Computed values

Task: estimate the HSE06 with spin-orbit coupling result for Al4Sb3As [Pmn21].
Answer: excess of the least direct gap over the band gap by HSE06 with spin-orbit coupling 0.00 eV and narrowing of HSE06's band gap by spin-orbit coupling 0.19 eV

Q: What does HSE06 with spin-orbit coupling give for Al$_2$MgSiSb$_4$ [I$\bar{4}$, tetragonal]?
A: The excess of the least direct gap over the band gap by HSE06 with spin-orbit coupling is 0.11 eV and the narrowing of HSE06's band gap by spin-orbit coupling is 0.21 eV.

Task: estimate the HSE06 with spin-orbit coupling result for RbPb2BiSe4 [Pmm2].
Answer: excess of the least direct gap over the band gap by HSE06 with spin-orbit coupling 0.30 eV and narrowing of HSE06's band gap by spin-orbit coupling 0.39 eV

Q: What does HSE06 with spin-orbit coupling give for Al$_2$ZnGeAs$_4$ [I$\bar{4}$2m, tetragonal]?
A: The excess of the least direct gap over the band gap by HSE06 with spin-orbit coupling is 0.22 eV and the narrowing of HSE06's band gap by spin-orbit coupling is 0.11 eV.

Q: What does HSE06 with spin-orbit coupling give for beta-Mg$_3$As$_2$ [P$\bar{3}$m1, trigonal]?
A: The excess of the least direct gap over the band gap by HSE06 with spin-orbit coupling is 0.24 eV and the narrowing of HSE06's band gap by spin-orbit coupling is 0.03 eV.

Q: What does HSE06 with spin-orbit coupling give for Li2TaNbO4 [Pmma]?
A: The excess of the least direct gap over the band gap by HSE06 with spin-orbit coupling is 0.00 eV and the narrowing of HSE06's band gap by spin-orbit coupling is 0.12 eV.

Q: What does HSE06 with spin-orbit coupling give for chalcopyrite MgGeAs$_2$?
A: The excess of the least direct gap over the band gap by HSE06 with spin-orbit coupling is 0.00 eV and the narrowing of HSE06's band gap by spin-orbit coupling is 0.06 eV.

Q: What does HSE06 with spin-orbit coupling give for BaNb2O4 [Cmm2]?
A: The excess of the least direct gap over the band gap by HSE06 with spin-orbit coupling is 0.00 eV and the narrowing of HSE06's band gap by spin-orbit coupling is 0.00 eV.

Task: estimate the HSE06 with spin-orbit coupling result for the gold tantalum selenide Au$_3$TaSe$_4$ [P$\bar{4}$3m, cubic].
Answer: excess of the least direct gap over the band gap by HSE06 with spin-orbit coupling 0.25 eV and narrowing of HSE06's band gap by spin-orbit coupling 0.01 eV

Q: What does HSE06 with spin-orbit coupling give for BiNaTeSe [R3m, rhombohedral]?
A: The excess of the least direct gap over the band gap by HSE06 with spin-orbit coupling is 0.10 eV and the narrowing of HSE06's band gap by spin-orbit coupling is 0.80 eV.

Task: estimate the HSE06 with spin-orbit coupling result for CuHgBeAlTe4 [I-4].
Answer: excess of the least direct gap over the band gap by HSE06 with spin-orbit coupling 0.00 eV and narrowing of HSE06's band gap by spin-orbit coupling 0.25 eV

Q: What does HSE06 with spin-orbit coupling give for Ca4MgSe5 [I4/m]?
A: The excess of the least direct gap over the band gap by HSE06 with spin-orbit coupling is 0.53 eV and the narrowing of HSE06's band gap by spin-orbit coupling is 0.14 eV.